Calculated properties

Within ωB97X-D3(BJ), the gas-phase ligand exchange Cu(iPr-amd) + Al(N(CH3)2)3 → Cu(N(CH3)2) + Al(N(CH3)2)2(iPr-amd) (iPr-amd: N,N'-diisopropylacetamidinate) is found to have a reaction entropy at 298 K and 1 bar of 8.5 J/(mol K) and a zero-point contribution to the reaction enthalpy of -2.3 kJ/mol.
Within ωB97X-D3(BJ), the gas-phase abstraction Ti(CH3)Cl3 + CH3 → Ti(CH3)Cl2 + CH3Cl is found to have a reaction entropy at 298 K and 1 bar of 28.2 J/(mol K) and a zero-point contribution to the reaction enthalpy of 13.9 kJ/mol.
Within ωB97X-D3(BJ), the gas-phase reaction NiCl2 + CH3SH → Ni(CH3S)Cl + HCl is found to have a reaction entropy at 298 K and 1 bar of 10.1 J/(mol K) and a zero-point contribution to the reaction enthalpy of -5.5 kJ/mol.
Within ωB97X-D3(BJ), the gas-phase ligand exchange Rh(CH2CHCHCH2)Cp + Al(CH3)3 → Rh(CH2CHCHCH2)(CH3) + Al(CH3)2Cp is found to have a reaction entropy at 298 K and 1 bar of 24.3 J/(mol K).